Simulation summary

With HSE06 hybrid DFT, we obtain for Sn-site Ga in Ba3Rh4Sn4 (space group I-42m, #121) (site fraction 1/12) a DOS within ~0.4 eV of E_F of 0.468 states/eV per atom.
With DFT (PBEsol), we obtain for a (0001)-oriented film of Pt3Ag2 (about 12 Å thick, with ruthenium in place of the outermost platinum) a DOS within ~0.2 eV of E_F of 1.187 states/eV per atom, an electron spin polarization in an energy window around E_F of 11.63 % and a largest single-site spin moment (m_max) of 0.949 μ_B.
With HSE06 hybrid DFT, we obtain for the (010) surface of ZrPt4Pd (space group Cmcm, #63) (5.9 Å thick film) a calculated bandgap of 0.0 eV.
Calculations on Ba4MgCd3 (space group Im-3m, #229) with BEEF-vdW yield a transverse acoustic velocity v_T in polycrystalline form of 1.561 km s⁻¹ and a θ_D^el of 150.9 K.
Calculations on a neutral Si-on-Ni antisite defect (site 1 of 3) in Ca2Ni4AlSi3 (space group P-4m2, #115) (30-atom host supercell, chemical potentials taken from the elemental phases) with SevenNet-0 (machine-learned potential) yield an E_form of 0.6 eV.
With r2SCAN meta-GGA, we obtain for the (110) surface of Zr3FeN (space group Cmcm, #63) (12.5 Å thick film) a work function Φ of 3.0 eV.
With PET-MAD-S 1.6 (machine-learned potential), we obtain for a neutral In-on-Sc antisite defect in ScIrCoIn (space group F-43m, #216) (32-atom host supercell, chemical potentials taken from the elemental phases) an E_form of 2.0 eV.
Calculations on a neutral Rb vacancy (next to 6 K, 2 Rb and 6 Sb) in Rb3K2AgSb2 (space group R-3m, #166) (32-atom host supercell, chemical potentials taken from the elemental phases) with DFT (PBEsol) yield an E_form of 0.9 eV.